Calculated properties

- Ga₂InP₃ (space group P-4m2, no. 115): HSE computed widest gap near the Fermi level 2.026 eV, computed gap between filled and empty levels 2.026 eV
- (101)-oriented GaKPo₂ surface (space group I4/mcm, no. 140), 11.0 Å thick: HSE surface energy 0.23 J/m²
- (010)-oriented CoZr₄ surface (space group Ibam, no. 72), 18.9 Å thick: GGA-PBEsol density of states within about 0.2 eV of the Fermi level 1.405 states/eV per atom
- V5S8 (space group C2/m), Mg substituting for V (site 1 of 3), 1 in 10: MACE-MPA-0 (machine-learned potential) substitution energy -0.28 eV
- C₈N₄H₂₄BrCl (space group P2₁, no. 4): r²SCAN bulk modulus 12 GPa
- AgK₅O₂Pt (space group P4/mmm, no. 123): HSE computed band gap 0.70 eV
- GeIr₂Mg₄Si (space group P-6m2, no. 187): GGA-PBEsol elastic constant C33 151.0 GPa, elastic constant C44 67.71 GPa, Poisson's ratio (Hill average) 0.251, longitudinal speed of sound in a polycrystal 5.327 km/s, transverse speed of sound in a polycrystal 3.072 km/s, elastic Debye temperature 396.3 K
- Cs₂H₄Pt (space group P4₂/mnm, no. 136): HSE volume 24.4 Å³ per atom